CaGeN2 (Pca21) was studied in r2SCAN meta-GGA, where its hydrostatic piezoelectric coefficient d_h equals 0.2 pC/N, its algebraically smallest principal piezoelectric strain constant under a polar-axis field equals -1.5 pC/N, its highest piezoelectric charge constant in shear equals 3.2 pC/N, its largest squared coupling factor of the thickness-shear mode equals 0.8 % and its clamped-film sensing figure of merit equals 3.9 GV/m.
Within r2SCAN meta-GGA, NaBaMgGaSe4 (I-4) is found to have a hydrostatic piezoelectric coefficient d_h of 0.0 pC/N, a highest piezoelectric charge constant in shear of 60.6 pC/N and a largest squared coupling factor of the thickness-shear mode of 12.0 %.
Within r2SCAN meta-GGA, the zinc zirconium titanium nitride Zn2ZrTiN4 (Pmc21) is found to have a hydrostatic piezoelectric coefficient d_h of 4.3 pC/N, an algebraically smallest principal piezoelectric strain constant under a polar-axis field of -8.2 pC/N, a highest piezoelectric charge constant in shear of 21.3 pC/N and a largest squared coupling factor of the thickness-shear mode of 11.3 %.
Within r2SCAN meta-GGA, the magnesium tantalum nitride Mg2TaN3 (Cmc21) is found to have a hydrostatic piezoelectric coefficient d_h of 6.1 pC/N, an algebraically smallest principal piezoelectric strain constant under a polar-axis field of -11.3 pC/N, a highest piezoelectric charge constant in shear of 28.4 pC/N, a largest squared coupling factor of the thickness-shear mode of 22.1 % and a clamped-film sensing figure of merit of 15.9 GV/m.
the beryllium gallium oxide Be2Ga2O5 (Ima2) was studied in r2SCAN meta-GGA, where its hydrostatic piezoelectric coefficient d_h equals 5.1 pC/N, its algebraically smallest principal piezoelectric strain constant under a polar-axis field equals -1.9 pC/N, its highest piezoelectric charge constant in shear equals 39.1 pC/N and its largest squared coupling factor of the thickness-shear mode equals 30.1 %.
SiO2 (Pna21) was studied in r2SCAN meta-GGA, where its hydrostatic piezoelectric coefficient d_h equals 2.2 pC/N, its algebraically smallest principal piezoelectric strain constant under a polar-axis field equals -1.6 pC/N, its highest piezoelectric charge constant in shear equals 3.9 pC/N and its largest squared coupling factor of the thickness-shear mode equals 2.0 %.
Within r2SCAN meta-GGA, the bismuth gallium oxide BiGaO3 (R3c) is found to have a hydrostatic piezoelectric coefficient d_h of 27.6 pC/N, an algebraically smallest principal piezoelectric strain constant under a polar-axis field of 5.5 pC/N, a highest piezoelectric charge constant in shear of 373.2 pC/N and a largest squared coupling factor of the thickness-shear mode of 74.4 %.
MgAl3GeN5 (C2221) was studied in r2SCAN meta-GGA, where its hydrostatic piezoelectric coefficient d_h equals 0.0 pC/N, its highest piezoelectric charge constant in shear equals 3.9 pC/N and its largest squared coupling factor of the thickness-shear mode equals 2.5 %.
AlBO3 (Cc) was studied in r2SCAN meta-GGA, where its hydrostatic piezoelectric coefficient d_h equals 2.2 pC/N, its highest piezoelectric charge constant in shear equals 13.1 pC/N, its largest squared coupling factor of the thickness-shear mode equals 13.0 % and its clamped-film sensing figure of merit equals 20.7 GV/m.
CdRaSiS4 (Ama2) was studied in r²SCAN+rVV10, where its hydrostatic piezoelectric coefficient d_h equals 5.3 pC/N, its algebraically smallest principal piezoelectric strain constant under a polar-axis field equals -1.5 pC/N, its highest piezoelectric charge constant in shear equals 10.0 pC/N and its largest squared coupling factor of the thickness-shear mode equals 2.8 %.
Within r2SCAN meta-GGA, the barium magnesium zinc sulfide BaMgZnS3 (Pmn21) is found to have a hydrostatic piezoelectric coefficient d_h of 1.6 pC/N, an algebraically smallest principal piezoelectric strain constant under a polar-axis field of -14.5 pC/N, a highest piezoelectric charge constant in shear of 28.9 pC/N, a largest squared coupling factor of the thickness-shear mode of 14.8 % and a clamped-film sensing figure of merit of 9.8 GV/m.
Within r2SCAN meta-GGA, the calcium gallium aluminum oxide Ca2GaAlO5 (Ima2) is found to have a hydrostatic piezoelectric coefficient d_h of 0.8 pC/N, an algebraically smallest principal piezoelectric strain constant under a polar-axis field of -4.8 pC/N, a highest piezoelectric charge constant in shear of 8.7 pC/N and a largest squared coupling factor of the thickness-shear mode of 3.7 %.